Computed values

Compound	Symmetry	Case	Functional	Remark	Result
cubic HfMn4Zn	F-43m, #216	-	LAK	doubtful: it includes the strain energy of another functional's geometry	enthalpy of formation 0.6 eV/atom
tetragonal AlHfS	P4/nmm, #129	-	r2SCAN+rVV10	-	average volume per atom 18 Å3/atom
orthorhombic Ba2FeO3	Immm, #71	-	DFT (r2SCAN)	doubtful	enthalpy of formation -2.4 eV/atom
InGa4Sb5	I-4m2	-	PET-OMat-S+D3(BJ) (machine-learned potential)	without LO-TO splitting	highest Γ-point phonon frequency 222 cm⁻¹
orthorhombic Cu5Ga	Cmmm, #65	-	DFT (PBEsol)	without LO-TO splitting	highest Γ-point phonon frequency 240 cm⁻¹
monoclinic AsRbS2	Cc, #9	-	hybrid DFT (HSE06)	-	average distance from As to its 3 nearest neighbors 2.270 Å
rhombohedral K2Rb2SeTe	R3m, #160	-	DFT (r2SCAN)	-	enthalpy of formation -1.2 eV/atom
hexagonal AsBa2SnZn2	P-6m2, #187	-	DFT (r2SCAN)	-	enthalpy of formation -0.7 eV/atom
rhombohedral BiFeO3	R3c	+2% biaxial strain in the (10-10) plane	hybrid DFT (HSE06)	-	lowest zone-centre optic mode frequency (negative when imaginary) 62.66 cm⁻¹
tetragonal Se5Ti4	I4/m, #87	-	DFT (PBEsol)	-	enthalpy of formation -1.1 eV/atom
cubic Bi4Pd3PtY4	P-43m, #215	-	DFT (r2SCAN)	without LO-TO splitting	highest Γ-point phonon frequency 174 cm⁻¹
rhombohedral HgMgO2	R-3m, #166	uniaxially strained by +2% along [1-100]	DFT (PBEsol)	-	average volume per atom 13 Å3/atom